DFT results

| Crystal | Symmetry | Case | Theory | Mn local moment for q = 0 (PAW sphere) [μ_B] | Mn local moment for q = -1 (PAW sphere) [μ_B] |
|---|---|---|---|---|---|
| Al<sub>7</sub>BN<sub>8</sub> | No. 8 | Mn<sub>B</sub> center, alloy with an ordered atomic arrangement | r²SCAN | 3.63 | 4.31 |